At the r2SCAN with a full core hole level, an O atom (neighbours Ga at 1.89 Å (which has 5 O), Zn at 2.04 Å (4 O), In at 2.19 Å (6 O), In at 2.32 Å (7 O)) in amorphous In-Ga-Zn oxide (In:Ga:Zn = 1:2:1) (defect-free, quenched sample 7, 1 eV broadening, energy scale calibrated to ZnO's measured peak) (remark: not checked against measurements; a learned potential made the glass) shows a peak cross-section of the O K-edge absorption (1st of 4 peaks) of 1.07 Mb, a peak cross-section of the O K-edge absorption (2nd of 4 peaks) of 0.81 Mb, a peak cross-section of the O K-edge absorption (3rd of 4 peaks) of 0.47 Mb and a peak cross-section of the O K-edge absorption (4th of 4 peaks) of 0.39 Mb.